compound; space group; system; theory; remark; result
AlZr4N3; P63/mmc, #194; treated as non-magnetic; r2SCAN meta-GGA; -; "density ρ 6.34 g/cc; cohesive energy E_c 6.67 eV per atom; D(E_F) 0.244 per eV per atom"
BaY5P4; P-3m1, #164; -; r2SCAN+rVV10; -; atomic volume 28 A^3/atom
Mg6BiSbN2; Fm-3m; -; r2SCAN+rVV10; -; E_form -0.7 eV per atom
NaBaBi; P-62m, #189; -; r2SCAN+rVV10; -; magnetization M 0.0 μB/atom
NaBaBr3; Cmcm, #63; -; r2SCAN meta-GGA; -; κ_L along the highest-κ direction at 300 K (r2SCAN, BTE) 0.77 W/m-K
Ba2CaO3; P-3m1; -; r2SCAN meta-GGA; -; bulk modulus K 84 GPa
HfTiN2; Fd-3m, #227; -; Eliashberg theory (on r2SCAN's linear response, with PBEsol's spin-orbit correction); -; "Sommerfeld constant from r2SCAN with any spin-orbit coupling correction included 6.77 mJ/(mol K²); r2SCAN superconducting critical temperature from the anisotropic Eliashberg equations with any spin–orbit coupling (SOC) correction applied 12.9 K; electron-phonon coupling parameter λ_el-ph 0.84; superconducting transition temperature from isotropic Eliashberg theory 12.2 K; relative width of the superconducting gap distribution on the Fermi surface in r2SCAN, with any spin-orbit coupling correction 42 %; clean-limit London penetration depth (r2SCAN, with any spin-orbit correction) 41 nm"
TiVC2; P63/mmc, #194; -; r2SCAN meta-GGA; -; bulk modulus K 281 GPa
wurtzite BAs; P63mc, #186; -; r2SCAN meta-GGA; -; magnetization M 0.0 μB/atom
Sc2O2S; P63/mmc, #194; -; r2SCAN meta-GGA; -; "density ρ 3.78 g/cc; signed distance to the hull of all other phases (positive above) -34 meV atom⁻¹; cohesive energy E_c 6.68 eV per atom"
Pb2ZrGeO6; R3m, #160; -; r2SCAN meta-GGA; -; atomic volume 13 A^3/atom
NbRuSn; F-43m, #216; -; r2SCAN meta-GGA; -; "shear modulus G 29 GPa; Young's modulus 82 GPa"
MgOs2O6; P42/mnm, #136; -; r2SCAN meta-GGA; -; magnetization M 0.0 μB/atom
CsPbSb; P3m1; -; HSE06 hybrid DFT; -; computed minimum vertical gap between the valence and conduction bands 0.87 eV
TlCu2TaTe4; C2, #5; temperature: 300; Boltzmann equation in PET-MAD, on a structure that the potential relaxed and DFT didn't; -; "κ_C/(κ_P + κ_C) at 300 K (phonon BTE, ML potential) 39.55 %; relative weight of the four-phonon channel in the scattering of phonons that carry heat, from MLIP-based Boltzmann transport at 300 K 20.1 %; phonon MFP at 50% of cumulative κ_L at 300 K from the Boltzmann transport equation with an MLIP 2.0 nm; κ_L along a at 300 K (MLIP, BTE) 0.12 W/m-K; lattice thermal conductivity κ_b at 300 K from BTE calculations with an ML potential 0.31 W/m-K; lattice thermal conductivity κ_L in the c direction at 300 K from the phonon BTE with a machine learning interatomic potential 0.18 W/m-K"
(0 1 3)-oriented Cs2CdGeTe4 surface; Fddd, #70; -; r2SCAN+rVV10; -; E_surf 0.2 J m-2
Tb5Fe12Sb7; P4/mmm, #123; -; r2SCAN meta-GGA; -; atomic volume 20 A^3/atom
Ba3Zn7O10; Pnnm, #58; -; r2SCAN meta-GGA; -; magnetization M 0.0 μB/atom
CaPd3Ti4O12; I23, #197; -; r2SCAN meta-GGA; -; computed band-gap energy 0.8 eV
ScV(BO3)2; R-3, #148; -; r2SCAN meta-GGA; the magnetic order is undecided; magnetization M 0.2 μB/atom
HfB2O5; I41/amd; -; harmonic phonons in HSE06 (as a correction to r2SCAN's); -; "HSE06 hybrid-functional frequency of the top Gamma-point mode excluding the LO shift 1550 cm⁻¹; HSE06 most negative phonon frequency (0 if no imaginary modes) -108 cm⁻¹; lowest ω_opt(Γ) from HSE06 (< 0 if imaginary) -105 cm⁻¹; wavenumber of the softest cell-doubling phonon with the HSE06 hybrid functional (negative when imaginary) -108 cm⁻¹; highest phonon wavenumber from the HSE06 hybrid functional 1715 cm⁻¹"
Pd6AuSb; Fm-3m, #225; spin-orbit: if heavy; the Boltzmann equation for a metal (on r2SCAN's electron-phonon coupling, with PBEsol's spin-orbit correction); -; "r2SCAN electron-phonon resistivity at 300 K, SOC-corrected where applicable 25.09 μΩ·cm; r2SCAN electron-phonon resistivity at 300 K in the lowest-resistivity direction, including any SOC correction 25.09 μΩ·cm; maximum-to-minimum directional resistivity ratio from r2SCAN with any spin-orbit coupling correction 1.00; electronic mean free path ℓ at T = 300 K from r²SCAN, with any spin–orbit coupling correction included 13.5 nm; electron Drude lifetime τ_D at T = 300 K from r2SCAN, with spin–orbit correction if any 25.8 fs; 300 K resistivity of 8-nm-wide square nanowires from r2SCAN, corrected for spin-orbit interaction where applicable 54.8 μΩ·cm"
GaAlH4S2BrCl5; P1, #1; gap: G0W0; the Bethe-Salpeter equation (on r2SCAN's bands); -; "BSE binding energy of the lowest singlet exciton 1.530 eV; energy of the first bright exciton relative to the lowest singlet exciton 0.000 meV; energy of the first non-dark singlet exciton relative to the lowest singlet 0.000 meV; total oscillator strength of the first bright excitonic transition 0.11 per nm³; polarization-maximized oscillator strength of the lowest bright excitonic transition 0.3 per nm³; energy of the lowest singlet exciton relative to the lowest triplet 354.6 meV"
Gd3NbO7; Ama2, #40; -; r2SCAN meta-GGA; the magnetic order is undecided; "maximum atomic magnetic moment μ_max 6.87 μB; magnetic polarization J 0.00 T; lowest energy among non-FM spin configurations, referenced to FM -3 meV per magnetic atom"
ZnInSbTe; Pca21, #29; temperature: 300; derived from AMSET without the carriers' screening of phonons (r2SCAN's bands fitted to HSE06's, with spin-orbit coupling), and from the phonons' Boltzmann equation (r2SCAN); -; ZT_max (p-type, T = 600 K, κ_ph scaled from 300 K) 0.24
Ti6W3Hg; R3m, #160; -; r2SCAN+rVV10; -; atomic volume 16 A^3/atom
ordered NiAlGe0.5Si0.5; Pnma, #62; compare: mixture; RPBE against the same mixture relaxed again; -; E_RPBE(compound) − E_RPBE(competing-phase mixture) 37 meV atom⁻¹
CaPb4Te5; I4/m, #87; temperature: 600, bands: hse06, carriers: holes, doping: 19; phonons at Γ and the response to a field (r2SCAN+rVV10); -; "ε_s (AMSET input) 97.6; effective polar optical phonon energy 15 meV"
Ca3ReN3; Cmcm, #63; -; r2SCAN meta-GGA; -; E_form -1.0 eV per atom
AlSiP; P3m1, #156; -; DD-r2SCANH; -; E_g^dir − E_g (DD-r2SCANH) 1.04 eV
(10-11)-oriented BaPt3Zn2 surface; P6/mmm, #191; -; r2SCAN meta-GGA; -; workfunction 4.0 eV
Hf4CN3; Cmmm, #65; -; r2SCAN, for the best-conducting or the mean polarisation; -; first plasmon energy E_p (best-conducting or mean polarisation) 2.91 eV